r2SCAN+rVV10 run on InGaZnO4 (amorphous), reaction Ga-O + CH3OH → Ga-OCH3 + H-O of one molecule with one Ga-O bond, one 1.84 Å bond screened for low product energy, nearest neighbours 4 O for the attacked Ga and 2 Ga plus 1 Zn for the leaving O, whose remaining bonds lie 111° and 123° from this one (remark: not checked against measurements; a learned potential made the glass; other bonds change too; the search is unsure in glasses with a metal) finished: energy of the molecule beside the bond before it reacts (relative to the free gas and the empty glass) = 0.36 eV
PBE0-D3(BJ) on r2SCAN+rVV10 geometries run on silicon-rich hydrogenated amorphous silicon nitride (SiN:H) with 13% H (modelled as Si52N56H16), reaction Si-H + HBr → Si-Br + H2 of one molecule with one Si-H bond, at one 1.48 Å bond picked for a low transition state, with the attacked Si bonded to 1 H and 3 N, and the leaving H to 1 Si (remark: not checked against measurements; the glass is a bond-switching model) finished: energy of the molecule beside the bond before it reacts (relative to the free gas and the empty glass) = -0.51 eV
rev-vdW-DF2 on r2SCAN+rVV10 geometries run on GeSe (amorphous), reaction Ge-Ge + H2 → Ge-H + H-Ge of one molecule with one Ge-Ge bond, at one 2.5 Å bond picked for a low product, with the attacked Ge bonded to 3 Se and 1 Ge, and the leaving Ge to 4 Ge at angles of 82°, 107° and 112° to the bond (remark: not checked against measurements; a learned potential made the glass) finished: energy of the molecule beside the bond before it reacts (relative to the free gas and the empty glass) = 0.39 eV
r2SCAN+rVV10 run on methyl-terminated OSG (SiCOH) with Me/Si ≈ 0.33 (Si30C10O55H30 cell), reaction Si-CH3 + CH3OH → Si-OCH3 + CH4 of one molecule with one Si-CH3 bond, single site chosen for a low-energy product: bond length 1.83 Å, Si under attack with 3 O and 1 C neighbors, departing C with 3 H and 1 Si neighbors and angles to the bond of 110°, 111° and 112° (remark: not checked against measurements; the glass is a bond-switching model) finished: energy of the molecule beside the bond before it reacts (relative to the free gas and the empty glass) = -0.44 eV
PBE0-D3(BJ) on r2SCAN+rVV10 geometries run on Si4O5N2 (amorphous), reaction Si-N + HBr → Si-Br + H-N of one molecule with one Si-N bond, one representative scissile bond of 1.73 Å making angles of 107° and 129° at N, first shells: 2 O and 2 N around the attacked Si, 3 Si around the leaving N (remark: not checked against measurements; a learned potential made the glass) finished: energy of the molecule beside the bond before it reacts (relative to the free gas and the empty glass) = -0.46 eV
PBE0-D3(BJ) on r2SCAN+rVV10 geometries run on amorphous Zr2Al2O7, reaction Zr-O + HBr → Zr-Br + H-O of one molecule with one Zr-O bond, at one 2.19 Å bond picked as typical, with the attacked Zr bonded to 7 O, and the leaving O to 1 Al and 3 Zr at angles of 101°, 105° and 114° to the bond (remark: not checked against measurements; a learned potential made the glass; other bonds change too; the search is unsure in glasses with a metal) finished: energy of the molecule beside the bond before it reacts (relative to the free gas and the empty glass) = 3.54 eV
r2SCAN+rVV10 run on amorphous Ga2O3, reaction Ga-O + HF → Ga-F + H-O of one molecule with one Ga-O bond, at one 1.79 Å bond picked for a low transition state, with the attacked Ga bonded to 4 O, and the leaving O to 2 Ga at an angle of 103° to the bond (remark: not checked against measurements; a learned potential made the glass; the search is unsure in glasses with a metal) finished: energy of the molecule beside the bond before it reacts (relative to the free gas and the empty glass) = -0.84 eV
r2SCAN on r2SCAN+rVV10 geometries run on P2O5-SiO2 glass with an atomic ratio Si:P of 8:1 (model composition Si32P4O74), reaction P=O + HCl → P(Cl)-OH of one molecule with one P=O bond, one typical site, bond length 1.45 Å, first shell of attacked P: O at 1.45, 1.55, 1.55, 1.59 Å, first shell of double-bonded O: 1 P (remark: not checked against measurements; the glass is a bond-switching model) finished: energy of the molecule beside the bond before it reacts (relative to the free gas and the empty glass) = -0.04 eV
rev-vdW-DF2 on r2SCAN+rVV10 geometries run on BPSG with an atomic ratio B:P:Si = 3:2:14 (modeled as Si28B6P4O75), reaction P-O + HBr → P-Br + H-O of one molecule with one P-O bond, single 1.58 Å P–O bond, a low-TS, low-product choice, attacked P linked to 4 O, leaving O linked to 1 P and 1 Si at an angle of 137° to the bond (remark: not checked against measurements; the glass is a bond-switching model) finished: energy of the molecule beside the bond before it reacts (relative to the free gas and the empty glass) = -0.44 eV
rev-vdW-DF2 on r2SCAN+rVV10 geometries run on WO3 (amorphous), reaction W-O + H2S → W-SH + H-O of one molecule with one W-O bond, single typical site: bond length 2.02 Å, W under attack with 5 O neighbors, departing O with 2 W neighbors and a bond angle of 170° (remark: not checked against measurements; a learned potential made the glass; other bonds change too; its cells are open ones, with large voids; the search is unsure in glasses with a metal) finished: energy of the molecule beside the bond before it reacts (relative to the free gas and the empty glass) = -0.69 eV
PBE0-D3(BJ) on r2SCAN+rVV10 geometries run on Ta2O5 (amorphous), reaction Ta-O + CH3OH → Ta-OCH3 + H-O of one molecule with one Ta-O bond, single typical site: bond length 1.84 Å, Ta under attack with 6 O neighbors, departing O with 2 Ta neighbors and a bond angle of 145° (remark: not checked against measurements; a learned potential made the glass; other bonds change too; the search is unsure in glasses with a metal; includes a lasting rearrangement of the glass) finished: energy of the molecule beside the bond before it reacts (relative to the free gas and the empty glass) = 0.67 eV
rev-vdW-DF2 on r2SCAN+rVV10 geometries run on amorphous SiOCN with 11% H (modelled as Si40O40N18C10H14), reaction Si-N + HBr → Si-Br + H-N of one molecule with one Si-N bond, at one 1.78 Å bond picked as typical, with the attacked Si bonded to 1 O, 2 N and 1 C, and the leaving N to 3 Si at angles of 109° and 126° to the bond (remark: not checked against measurements; the glass is a bond-switching model) finished: energy of the molecule beside the bond before it reacts (relative to the free gas and the empty glass) = -0.59 eV